DFT results

With HSE, we obtain for Ca at an interstitial site in c-silicon (charge 0, spin 1, about C3v symmetry, nucleus: Si with 4 Si at 2.34 to 2.36 Å, 4.56 Å from the atom with the most spin, mean of 6 alike) (remark: probably depends on the cell's size; rough, as it's sensitive to the k-mesh; the isotropic part lacks core polarization) an eigenvalue of A(²⁹Si) closest to zero of -17.2 MHz, a ²⁹Si principal hyperfine coupling constant (intermediate in magnitude) of -17.4 MHz and a largest-magnitude principal component of A(²⁹Si) of -17.4 MHz.

With HSE, we obtain for the complex formed by a Si antisite on the C site and a vanadium atom occupying a Si lattice site in 4H-silicon carbide (P63mc) (4H polytype, charge -1, spin 1, on the quasi-cubic site of C and the quasi-cubic site of Si, about C3v symmetry, nucleus: Si with 4 C at 1.84 to 1.89 Å, 3.18 Å from the atom with the most spin, mean of 6 alike) (remark: the isotropic part lacks core polarization) an eigenvalue of A(²⁹Si) closest to zero of -6.39 MHz, a ²⁹Si principal hyperfine coupling constant (intermediate in magnitude) of -6.90 MHz and a largest-magnitude principal component of A(²⁹Si) of -8.53 MHz.

Calculations on an Au atom occupying a Si lattice site in zinc-blende SiGe (an ordered alloy, charge +1, spin 1, about C1 symmetry, nucleus: Si with 4 Ge at 2.38 to 2.40 Å, 3.99 Å from the atom with the most spin) with HSE (remark: the ground state is unsure; the isotropic part lacks core polarization) yield an eigenvalue of A(²⁹Si) closest to zero of -1.55 MHz, a ²⁹Si principal hyperfine coupling constant (intermediate in magnitude) of -2.26 MHz and a largest-magnitude principal component of A(²⁹Si) of -8.92 MHz.

Calculations on Tc on Si's site in beta-Si3N4 (P63/m) (charge 0, spin 1/2, about Cs symmetry, nucleus: Si with 4 N at 1.72 to 1.73 Å, 5.32 Å from the atom with the most spin, mean of 2 alike) with HSE (remark: the isotropic part lacks core polarization) yield an eigenvalue of A(²⁹Si) closest to zero of -2.04 MHz, a ²⁹Si principal hyperfine coupling constant (intermediate in magnitude) of -2.07 MHz and a largest-magnitude principal component of A(²⁹Si) of -2.90 MHz.